perovskite potassium magnesium fluoride in Pm3̄m, neutral K vacancy defect (VK), 35-atom cell, from the pure elements | PBE+D3(BJ) (remark: doubtful: it includes the strain energy of another functional's geometry) | formation energy 6.96 eV
YAlO3 in R-3c, (11-20) surface, 7.9 Å film | DFT-PBEsol | ionization energy 6.50 eV
YTaO4 in P21, (100) surface, 5.1 Å film | DFT-PBE | ionization energy 6.78 eV
InGaO3 in R3c | DFT-PBEsol | a 5.258 Å | lattice parameter c 13.79 Å | density 7.021 g/cm^3 | mean nearest-neighbour distance 1.978 Å | smallest interatomic separation 1.946 Å
InGa2N3 in P3m1, Pb substituting for In (site 1 of 2), 1 in 6 | DFT (LDA) | substitution energy E_sub 2.22 eV
CrB-type calcium monosilicide, (100) surface, 11.2 Å film | DFT-PBEsol | electronic density of states near the Fermi level (within about 0.2 eV) 0.542 states/eV per atom
WC-type molybdenum mononitride in P6̄m2, (112̄0) surface, 8.5 Å film | DFT-PBEsol | electronic density of states near the Fermi level (within about 0.2 eV) 0.624 states/eV per atom
N₄Nb₃Ta in Imm2 | PET-MAD-S 1.6 (machine-learned potential) | G_VRH 208.3 GPa | isotropic Young's modulus in the Voigt–Reuss–Hill (VRH) scheme 498.8 GPa | ν (Hill average) 0.197 | longitudinal acoustic velocity (polycrystalline average) 7.497 km/s | polycrystalline transverse sound velocity 4.606 km/s | Debye temperature from elastic constants 682.5 K
IrCu2 in P-3m1, neutral Ir vacancy, under -1.5% of biaxial strain in the (0001) plane ({111} on the underlying cubic axes), 27-atom cell, Cu-rich | SevenNet-0 (machine-learned potential) | formation energy 1.39 eV
rutile titanium dioxide | DFT-PBE | a 4.647 Å | lattice parameter c 2.968 Å | density 4.139 g/cm^3 | mean nearest-neighbour distance 1.960 Å | smallest interatomic separation 1.960 Å [lab value: a = 4.593, c = 2.961 Å (rutile), density 4.24 g/cm³ (rutile, specific gravity of mineral)]
Ga2Al3P2As3 in Cm | PET-OMat-S (machine-learned potential) | formation energy per atom -0.47 eV/atom
CuPtSn₂, slab model of the (101̄0) surface, about 11 Å thick, with Ge for the outermost Sn | DFT-PBE | calculated band gap Eg 0.00 eV
HfMo₂Si₄Ti in Pmm2, substitutional Ge on the Si site (GeSi) (next to 2 Hf, 3 Mo, 6 Si and 1 Ti), 6.25% Ge | rVV10 | electronic density of states near the Fermi level (within about 0.4 eV) 0.617 states/eV per atom
La₂NiSi₃ in P6̄m2, (112̄0) surface, 8.1 Å film | DFT (LDA) | γ_surf 1.35 J/m^2
Au3TaS2Te2 in Cmm2, Nb substituting for Ta, under -0.8% of biaxial strain in the (010) plane (on the ordered crystal's own axes), 1 in 4 | PBE0 | calculated widest gap in the density of states around EF 2.419 eV | calculated electronic gap between occupied and empty levels 2.419 eV
bulk Janus 3R-MoSSe, two-dimensional (2D) nanosheet, 1 layer | HSE06@PBE | calculated smallest direct gap 2.311 eV
Ge₅N₈Si in F4̄3m | GLLB-SC | calculated widest gap in the density of states around EF 3.619 eV | calculated electronic gap between occupied and empty levels 3.619 eV
MoTaW in Fmm2, (100) surface, 6.3 Å film | EAM (force field) | γ_surf 2.62 J/m^2
HfNbS₄ in P2/m | PET-OMAD-S (machine-learned potential) (remark: doubtful: it includes the strain energy of another functional's geometry) | formation energy per atom -1.31 eV/atom
BaPtSb in P-6m2, neutral Pt vacancy, 24-atom cell | LAK (remark: doubtful) | electronic density of states near the Fermi level (within about 0.4 eV) 0.511 states/eV per atom
FeSb2 in Pnnm, (001) surface, 6.2 Å film | DFT-PBEsol (remark: doubtful) | γ_surf 1.29 J/m^2
AgCa in Cmcm, (010) surface, 11.4 Å film | PW91 (remark: doubtful) | electronic density of states near the Fermi level (within about 0.2 eV) 0.728 states/eV per atom
B2 AgSc | DFT-PBE | electronic density of states near the Fermi level (within about 0.4 eV) 0.996 states/eV per atom | Drude ħω_p (rms average over x, y and z) 4.842 eV | direction-averaged ρλ 10.62 10⁻¹⁶ Ω m²
Ni₂Pd₃PtSi₃ in Amm2, (010) surface, 15.9 Å film | DFT-PBEsol | γ_surf 2.15 J/m^2
AlK₈LiP₄ in C2/m | DFT-PBEsol (remark: doubtful: it includes the strain energy of another functional's geometry) | formation energy per atom -0.31 eV/atom
ZnAg5Sb2 in C2, far pair | LAK (remark: doubtful: it includes the strain energy of another functional's geometry) | defect pairing energy (negative when pairing is favourable) 0.001 eV
alpha-SnS in Pnma | DFT-r2SCAN (remark: doubtful) | calculated widest gap in the density of states around EF 1.002 eV | calculated electronic gap between occupied and empty levels 1.002 eV [lab value: band gap 1.1 eV (orthorhombic, approximate)]
BiSbSnTe₄ in R3m, two-dimensional (2D) nanosheet, 1 layer | DFT (LDA) | calculated band gap Eg 0.67 eV
SSeTa in P2₁/m | rev-vdW-DF2 (remark: doubtful: it includes the strain energy of another functional's geometry) | formation energy per atom -1.02 eV/atom
MgHg4Te5 in I-4m2, (100) surface, 6.9 Å film | DFT-PBEsol | ionization energy 4.90 eV
Mo5As4 in I4/m, (110) surface, 20.3 Å film | DFT-r2SCAN | electronic density of states near the Fermi level (within about 0.2 eV) 0.465 states/eV per atom
N₃Nb₂Ta in Pmn2₁, substitutional S on the N site (SN) (next to 5 Nb and 1 Ta), 8.33% S | DFT-r2SCAN | a 2.983 Å | b-axis length 8.744 Å | lattice parameter c 5.168 Å | doped-site bond distance d_avg, averaged over the 6 nearest neighbours 2.343 Å | atomic volume change ΔΩ/Ω0 3.564 %